Pb2CaSe3 (space group Immm); DFT (PBEsol) (remark: doubtful); reciprocal of the direction-averaged inverse hole effective mass: 0.236 m_e
zircon-type ZrSiO4; DFT (r2SCAN); reciprocal of the direction-averaged inverse hole effective mass: 2.347 m_e